DFT results

CaF2 [Fm-3m] by HSE06 -> min. optical phonon freq. at Γ (imag. as negative) 250.1 cm⁻¹
rhombohedral MgHg4Se2Te3 [R3m], on the lattice of CdHg4Se2Te3 by PBE0 -> computed minimum vertical band gap 0.577 eV
Zr2AlC [R-3m] by PET-OMat-S (machine-learned potential) -> volume per atom 17.4 Å³/atom
KNa2Au3SbP [R3m] by PET-OMAD-S (machine-learned potential) -> polycrystalline shear wave velocity 1.333 km s⁻¹, Debye characteristic temperature from elastic data 153.7 K
tetragonal MgCd2HgTe4 [P-42m] by optB86b-vdW -> volume per atom 35.0 Å³/atom
triclinic AgCuAlTe3 [P1], on the lattice of AgMnAlTe3 by SevenNet-l3i5 (machine-learned potential) -> highest Gamma-point phonon wavenumber of the calculated cell 278.1 cm⁻¹
B2 PdCu by PBEsol -> DOS near E_F (about ±0.2 eV) 0.994 states/eV per atom, ⟨v_F⟩ 3.098 10⁵ m/s, ħω_p (directional average) 5.972 eV, directionally averaged resistivity–mean free path product 8.552 10⁻¹⁶ Ω m²
TaSn3S5Te3 [Pm] by rVV10 -> bulk modulus B 28 GPa
trigonal W2Se3Te [P3m1] by evGW0@r2SCAN -> computed minimum vertical band gap 1.587 eV
monoclinic RbKZnSn [P21/m], +1.2% biaxial strain in the (001) plane by HSE06 -> longest Rb bond length in the first coordination shell 4.683 Å, strain along the (001) plane normal -1.391 %
tetragonal ZrIr2Ga [I4/mmm] by MACE-MPA-0 (machine-learned potential) -> E_f -0.73 eV per atom
hexagonal Ti4CuGaC2 [P-6m2] by SevenNet-0 (machine-learned potential) (remark: doubtful: the cell is unstable against strain in DFT) -> elastic constant C44 63.86 GPa, isotropic Poisson ratio (VRH) 0.288, longitudinal sound velocity v_l (polycrystalline) 6.327 km s⁻¹, polycrystalline shear wave velocity 3.450 km s⁻¹, Debye characteristic temperature from elastic data 482.4 K